DFT results

| crystal | symmetry | system | theory | remark | result | measured |
|---|---|---|---|---|---|---|
| GaAl₃BP₅ | R3m, #160 | biaxially strained by +2% in the (0001) plane | r²SCAN | - | unit cell dimension a 3.825 Å; length of lattice vector c 45.83 Å; volumetric mass density 2.714 g cm⁻³; mean nearest-neighbor separation 2.267 Å; shortest center-to-vertex distance in the P coordination polyhedron 1.954 Å; d_max from P to its first coordination shell 2.371 Å | - |
| W2IrRh | Cmmm | - | HSE | doubtful | average electron speed at the Fermi level 7.533 10⁵ m/s | - |
| CuAgSn2N2O2 | Pm | - | GGA-PBEsol | - | N(E) within ~0.2 eV of EF 0.061 states/eV per atom | - |
| Ga₂S₂Te | I4₁md, #109 | uniaxially strained by -1.5% along [100] | GGA-PBEsol | - | lowest optical phonon frequency at Γ (imaginary shown as negative) 47.47 1/cm; mean electronic dielectric constant ε∞ 6.882; n_avg (long-wavelength limit, mean over directions) 2.623 | - |
| GaSnIO₆ | P312, #149 | - | BLYP | doubtful | total (electronic + ionic) dielectric constant 37.9 | - |
| Sc₂S₂O₆ClF | Pm, #6 | - | AM05 | - | calculated band-gap energy 3.59 eV | - |
| SeICl | P1, #1 | - | r2SCAN+D3(BJ) | - | unit cell dimension a 5.658 Å; lattice constant b 6.065 Å; length of lattice vector c 6.511 Å; volumetric mass density 3.651 g cm⁻³; mean nearest-neighbor separation 2.461 Å; average Cl nearest-neighbor distance 2.495 Å | - |
| wurtzite magnesium telluride | - | - | GW (G0W0 from r2SCAN) | - | calculated band-gap energy 4.08 eV | band gap = 3.49 eV (β, wurtzite, direct) |